Simulation summary

## BeMg3S2Se2 (R3m)
DD-r2SCANH results
computed minimum direct band gap: 4.735 eV

## AgCuTlInSe4 (I-4)
HSE06 results
computed minimum direct band gap: 0.180 eV

## GaBP2 (P-4m2), -1% uniaxial strain along [001]
HSE06 results
computed minimum direct band gap: 1.466 eV

## Mg3HgS4 (P-43m), -2.25% uniaxial strain along [001]
GLLB-SC results
computed minimum direct band gap: 3.471 eV

## ZnSnPAs (R3m)
r²SCAN results
computed minimum direct band gap: 0.238 eV

## ScGaAl2N4 (Pmm2), +2% biaxial strain in the (001) plane
DD-RSH-CAM results
computed minimum direct band gap: 4.601 eV

## HgZn4S5 (I-4m2)
AM05 results
computed minimum direct band gap: 1.304 eV

## In2Al3P4Sb (Cm)
evGW0@r2SCAN results
computed minimum direct band gap: 2.204 eV